Simulation summary

With r2SCAN, we obtain for TlZnF3 (space group Pm-3m) a calculated E_gap of 4.39 eV.
With PBEsol, we obtain for CeNiGa (space group P-62m, No. 189) a calculated E_gap of 0.00 eV.
Calculations on cubic perovskite SrSiO3 with r²SCAN+rVV10 yield a calculated E_gap of 3.87 eV.
Calculations on NaInSi2O6 pyroxene with HSE06 yield a calculated E_gap of 5.66 eV.